Ru1 Ta1 (R-3m), (11-20) surface, thickness t = 5.8 Å | DFT (PBEsol) | surface energy per unit area 2.53 J/m²
W2NbVO8 (Cmm2) | DFT (r2SCAN) (remark: doubtful: it includes the strain energy of another functional's geometry) | formation energy from the elements -2.44 eV atom⁻¹
WMo2Si6 (C222), (001) surface, 13.2 Å film | r2SCAN+rVV10+SOC | calculated band-gap energy 0.00 eV
Nb1 Ta3 (Fm-3m), substitutional tungsten on the tantalum site (next to 4 Nb and 4 Ta), on 1 of 24 sublattice sites | optB88-vdW | near-Fermi-level density of states (DOS, window half-width ≈ 0.4 eV) 1.290 states/eV per atom
N2 Sc1 Y1 (P4/mmm), (110) surface, thickness t = 9.5 Å | hybrid DFT (HSE06) | calculated band-gap energy 1.14 eV
Cd2 Se1 Te1 (P-4m2), neutral tellurium self-interstitial, 32-atom supercell, elemental reference states | SevenNet-l3i5+D3(BJ) (machine-learned potential) | E_f 1.24 eV
Ge2 Ni1 Pd1 (P21/m), (010) surface, thickness t = 3.6 Å | DFT (PBE) | mean NN distance 2.379 Å | distance between the top and bottom atomic planes of the slab 2.972 Å | closest atom–atom distance 2.325 Å
α-elemental tin, neutral oxygen interstitial, 32-atom supercell, elemental reference states | DFT (r2SCAN) | E_f -1.41 eV
Al1 Ga1 P2 (P3m1), (11-20) surface, thickness t = 5.8 Å | HSE06@PBE | ionization potential (IP) 6.18 eV
Ge1 Si1 W1 (I4mm), (100) surface, thickness t = 4.9 Å | DFT (PBE) | surface energy per unit area 2.07 J/m²
S3 Te2 Zn5 (C2) | SevenNet-0 (machine-learned potential) | frequency of the lowest Γ-point optical mode (negative values denote imaginary frequencies) 62.22 cm-1
Ga2 N1 P1 (Pmn21), (100) surface, thickness t = 7.0 Å | PW91 | electron affinity χ 3.65 eV